{"compound": "MgZrSe2 (magnesium zirconium selenide)", "space_group": "P6_3/mmc", "system": "(10-10)-oriented surface, 9.6 Å film", "method": "r2SCAN+D3(BJ)+SOC", "remark": "doubtful: it includes the strain energy of another functional's geometry", "surface formation energy [J/m²]": 1.31}
{"compound": "Co2PtNi4 intermetallic", "space_group": "Imm2", "system": "(010)-oriented surface, 3.5 Å film", "method": "GGA-PBEsol", "surface formation energy [J/m²]": 2.60}
{"compound": "TaW2Mo intermetallic", "space_group": "Imm2", "system": "(010)-oriented surface, 6.7 Å film", "method": "HSE", "remark": "doubtful: it includes the strain energy of another functional's geometry", "surface formation energy [J/m²]": 3.56}
{"compound": "MgHgZn2S4 (magnesium mercury zinc sulfide)", "space_group": "R3m", "system": "(11-20)-oriented surface, 3.9 Å film", "method": "HSE", "surface formation energy [J/m²]": 0.30}
{"compound": "Cs2NbSeCl5 (100)", "space_group": "I4mm", "system": "7.3 Å film", "method": "HSE", "surface formation energy [J/m²]": 0.07}
{"compound": "LaPtSbO6 (11-20)", "space_group": "P312", "system": "10.5 Å film", "method": "r²SCAN", "surface formation energy [J/m²]": 1.58}
{"compound": "La2GeS5 (100)", "space_group": "Pbam", "system": "3.9 Å film", "method": "GGA-PBEsol", "surface formation energy [J/m²]": 0.66}
{"compound": "IrRhIn2 intermetallic", "space_group": "Fm-3m", "system": "(110)-oriented surface, 9.1 Å film", "method": "PET-MAD-S 1.6 (machine-learned potential)", "surface formation energy [J/m²]": 1.32}
{"compound": "Ti4CuGa5 intermetallic", "space_group": "P4/m", "system": "(110)-oriented surface, 13.1 Å film", "method": "r2SCAN+SOC", "remark": "doubtful: it includes the strain energy of another functional's geometry", "surface formation energy [J/m²]": 2.11}
{"compound": "MoRh2Co intermetallic", "space_group": "I4/mmm", "system": "(100)-oriented surface, 3.8 Å film", "method": "PET-OMat-S (machine-learned potential)", "surface formation energy [J/m²]": 2.51}
{"compound": "Al3As2Sb", "space_group": "P63mc", "system": "(10-10) surface, 7.1 Å film", "method": "GGA-PBEsol", "surface formation energy [J/m²]": 0.60}
{"compound": "Ag5Al2 intermetallic", "space_group": "R-3m", "system": "(0001)-oriented surface, 15.8 Å film", "method": "EAM (force field)", "surface formation energy [J/m²]": 0.88}
{"compound": "CdZn2Se3 (cadmium zinc selenide)", "space_group": "P3m1", "system": "(11-20)-oriented surface, 6.1 Å film", "method": "PET-OMAD-S (machine-learned potential)", "surface formation energy [J/m²]": 0.37}
{"compound": "V3WCr intermetallic", "space_group": "C2/m", "system": "(110)-oriented surface, 8.7 Å film", "method": "PET-OMat-S (machine-learned potential)", "surface formation energy [J/m²]": 2.91}
{"compound": "La2Sc3 intermetallic", "space_group": "R-3m", "system": "(11-20)-oriented surface, 6.8 Å film", "method": "GGA-PBEsol", "surface formation energy [J/m²]": 1.15}
{"compound": "Ba2LaAg6", "space_group": "P6/mmm", "system": "(10-10) surface, 14.4 Å film", "method": "r2SCAN+SOC", "remark": "doubtful: it includes the strain energy of another functional's geometry", "surface formation energy [J/m²]": 0.71}